Calculated properties

tetragonal Al₃Ni₄ in I4/mmm, No. 139 was studied in DFT (PBEsol), where its ρ equals 6.311 g/cm^3, its mean nearest-neighbor separation equals 2.414 Å, its a equals 2.975 Å, its lattice constant c equals 18.78 Å and its average nearest-neighbor distance at the 14-coordinate Ni site equals 2.649 Å.
tetragonal TaGaCa₂O₆ in I4/m, No. 87 was studied in DFT (PBEsol), where its ρ equals 6.153 g/cm^3, its mean nearest-neighbor separation equals 2.058 Å, its a equals 5.421 Å, its lattice constant c equals 7.838 Å and its average nearest-neighbor distance at the 12-coordinate Ca site equals 2.746 Å.
Within DFT (PBEsol), tetragonal Sn₅SSe₄ in I4/m, No. 87 is found to have a ρ of 6.083 g/cm^3, a mean nearest-neighbor separation of 2.916 Å, an a of 9.329 Å, a lattice constant c of 5.906 Å and an average nearest-neighbor distance at the 6-coordinate Sn site of 2.952 Å.
hexagonal MgSe₂ in P6₃/mmc, No. 194 was studied in r²SCAN+D3(BJ) (remark: doubtful: the cell's symmetry or starting geometry may have kept it from a lower structure), where its ρ equals 4.499 g/cm^3, its mean nearest-neighbor separation equals 2.691 Å, its a equals 3.264 Å, its lattice constant c equals 14.59 Å and its min. NN distance for Mg equals 2.691 Å.
Within DFT (PBEsol), orthorhombic AlGa₂As₃ in F222, No. 22 is found to have a ρ of 5.913 g/cm^3, a mean nearest-neighbor separation of 2.610 Å, an a of 2.849 Å, a lattice parameter b of 7.156 Å, a lattice constant c of 21.55 Å and an average nearest-neighbor distance at the 6-coordinate As site of 2.705 Å.
Within r2SCAN meta-GGA, rhombohedral YLaSbP in R3m, No. 160 is found to have a ρ of 5.497 g/cm^3, a mean nearest-neighbor separation of 2.995 Å, an a of 4.314 Å, a lattice constant c of 21.40 Å and an average nearest-neighbor distance at the 6-coordinate P site of 2.977 Å.
Within r2SCAN meta-GGA, trigonal Cu₃Ni₂ in P-3m1, No. 164 is found to have a ρ of 8.247 g/cm^3, a mean nearest-neighbor separation of 2.347 Å, an a of 3.882 Å, a lattice constant c of 4.751 Å and an avg. 1NN shell distance (Cu site) of 2.533 Å.
Within r2SCAN meta-GGA, tetragonal PdPt₅Ta₄ in P4/mmm, No. 123 is found to have a ρ of 18.79 g/cm^3, a mean nearest-neighbor separation of 2.793 Å, an a of 2.809 Å, a lattice constant c of 20.22 Å and an average nearest-neighbor distance at the 12-coordinate Ta site of 2.825 Å.
Gd3Fe3AlGa2 in Amm2 was studied in DFT (PBEsol) (remark: doubtful), where its ρ equals 8.520 g/cm^3, its mean nearest-neighbor separation equals 2.658 Å, its a equals 3.864 Å, its lattice parameter b equals 11.90 Å, its lattice constant c equals 6.829 Å and its average nearest-neighbor distance at the 9-coordinate Fe site equals 2.727 Å.
Within DFT (PBEsol), tetragonal Na₂CsAsO₄ in I-42m, No. 121 is found to have a ρ of 3.938 g/cm^3, a mean nearest-neighbor separation of 2.038 Å, an a of 5.884 Å, a lattice constant c of 7.742 Å and an average nearest-neighbor distance at the 4-coordinate As site of 1.723 Å.
In experiments on Sc2O3 (Ia-3), the density is 3.9 g/cm³. Sc2O3 in R3m was studied in DFT (PBEsol), where its ρ equals 3.775 g/cm^3, its mean nearest-neighbor separation equals 2.044 Å, its a equals 3.392 Å, its lattice constant c equals 18.26 Å and its min. NN distance for Sc equals 1.970 Å.
tetragonal GaHgMn₂ in P4/mmm, No. 123 was studied in DFT (PBEsol), where its ρ equals 10.76 g/cm^3, its mean nearest-neighbor separation equals 2.730 Å, its a equals 3.938 Å, its lattice constant c equals 3.781 Å and its average nearest-neighbor distance at the 12-coordinate Hg site equals 2.748 Å.